Computed values

formula; space group; system; method; remark; result
PbCd3Se2Te2; Cm; As substituting for Te (next to 4 Cd), 1 in 8; DFT-PBEsol; -; theoretical gap between the highest occupied and lowest unoccupied levels 0.000 eV
Sn3InAg12; No. 123; neutral Sn vacancy (site 2 of 2), 32-atom cell; r2SCAN+SOC; doubtful; DOS near EF (about ±0.4 eV) 0.312 states/eV per atom
Sc4SeS3; No. 194; neutral Sc vacancy (next to 3 S and 3 Se), 48-atom cell; DFT-r2SCAN; -; "mean outward displacement of first-shell atoms from the defect site -0.002 Å; maximum host-atom displacement 0.094 Å"
PtRu2Ti3 (101) surface; No. 123; 8.8 Å film; DFT-r2SCAN; -; "mean nearest-neighbour distance 2.549 Å; extent of the slab's atomic coordinates along the surface normal 7.528 Å; closest atom–atom distance 2.404 Å"
Ag4CoFeSc6; No. 38; -; SevenNet-0 (machine-learned potential); -; "transverse wave speed cT in a polycrystalline solid 1.587 km/s; Debye temperature ΘD from the average sound velocity 201.7 K"
Cu2AgSrSb2; No. 164; Ga atom occupying a Sb lattice site, 1 in 8; DFT-PBEsol; -; DOS near EF (about ±0.4 eV) 0.374 states/eV per atom
AlGa2In4As7; No. 8; neutral Ga vacancy (site 1 of 2), 42-atom cell, from the pure elements; DFT-HSE06; doubtful: it includes the strain energy of another functional's geometry; defect formation enthalpy ΔHf 3.71 eV
Zn5Ir4 (110) surface; No. 139; 5.6 Å film; DFT-r2SCAN; -; theoretical Eg 0.00 eV
ZnAu3Sc2Mg2; No. 115; -; DFT-HSE06; -; DOS near EF (about ±0.4 eV) 0.403 states/eV per atom
Ti4CuBi2; I4/mcm; (101) surface, 8.7 Å film; DFT-HSE06; doubtful: it includes the strain energy of another functional's geometry; surface energy σ 1.39 J/m²
Al4FeMnMo6C4; No. 8; -; DFT-r2SCAN; -; formation enthalpy -0.17 eV per atom
Cs4HF3; No. 221; -; SCAN+rVV10; -; "theoretical widest DOS gap near the Fermi level EF 3.086 eV; theoretical gap between the highest occupied and lowest unoccupied levels 3.086 eV"
Pd8Nb; -; (100) surface slab, about 8 Å thick ({110} on the underlying cubic axes), with Ni for the outermost Pd; DFT-PBEsol; -; "DOS near EF (about ±0.2 eV) 1.373 states/eV per atom; spin polarisation in the vicinity of the Fermi level -49.07 %; largest single-site spin moment (m_max) 0.797 μB"
SnSSe; No. 12; -; r2SCAN+D3(BJ); -; volume 24.7 Å^3/atom
K2CsAt3; No. 164; -; DFT-PBEsol; -; frequency of the lowest Γ-point optical mode (negative values denote imaginary frequencies) 30.54 1/cm
Sc3AsTe3; No. 11; neutral Sc vacancy (next to 1 As and 5 Te), 28-atom cell, from the pure elements; MS-PBEl; doubtful: it includes the strain energy of another functional's geometry; defect formation enthalpy ΔHf 5.12 eV